[transition-state theory on rev-vdW-DF2//r²SCAN+rVV10 (no better than guessing on published processes)] bare (100) face of TiN vs. amorphous HfO2 with 6.7 OH per nm², initial uptake of tetrakis(dimethylamido)hafnium after the inhibitor acetylacetone (enol) (100 Pa; a full layer wherever it stays), partial pressure of the precursor: 10 Pa (remark: this method missed its lab check on sticking probabilities; first steps on ideal surfaces, not a film's selectivity; one patch of a glass that a learned potential made; the limits are for a further step that takes 1 s or no time; this approach missed its lab check on selectivity; uptake on HfO2 may be too low; uptake on TiN(100) may be too low): lower-bound log₁₀ uptake-rate ratio, TiN(100)/HfO2, at 150 °C = -32.8, lower-bound log₁₀ uptake-rate ratio, TiN(100)/HfO2, at 250 °C = -26.7, upper-bound log10 uptake-rate ratio TiN(100)/HfO2 at 150 °C = -26.6, upper-bound log10 uptake-rate ratio TiN(100)/HfO2 at 250 °C = -19.0